With DFT (LDA), we obtain for ordered CuAl0.5Ga0.5S0.5Te1.5 in P1, no. 1 an electron band mass of 0.09 m0.

Calculations on Al4TiGeO10 in Amm2, no. 38 with DFT-PBEsol yield an electron band mass of 4.15 m0.

With AM05, we obtain for NaGeAs in P63mc (remark: doubtful: the gap is so narrow that the bands may be inverted) an electron band mass of 0.24 m0.

With DFT-r2SCAN, we obtain for ordered In0.4Al0.4Ga0.2P0.8As0.2 in Imm2, no. 44 (remark: doubtful) an electron band mass of 0.38 m0.

Calculations on ordered Mg0.5Cd0.25Hg0.25Se in I-4, no. 82 with DFT-r2SCAN yield an electron band mass of 0.16 m0.

Calculations on Sc2GeSnO6 in R3 with MGGAC yield an electron band mass of 0.78 m0.

Calculations on ordered Zn2Al0.5Ga1.5O5 in Fmm2, no. 42 with r²SCAN+rVV10 yield an electron band mass of 0.25 m0.

Calculations on Na2HfF6 in P-62m with DFT-r2SCAN (remark: doubtful) yield an electron band mass of 1.70 m0.

Calculations on ordered GaP0.25As0.5Sb0.25 in P-4m2, no. 115 with DFT-HSE06 yield an electron band mass of 0.07 m0.

With rev-vdW-DF2, we obtain for Ga5AlPAs5 in P3m1, no. 156 an electron band mass of 0.06 m0.

Calculations on Hf4N4SO in Cmmm with DFT (LDA) (remark: doubtful) yield an electron band mass of 0.29 m0.

Calculations on Cs3HF2 in P-3m1, no. 164 with DFT-r2SCAN yield an electron band mass of 0.51 m0.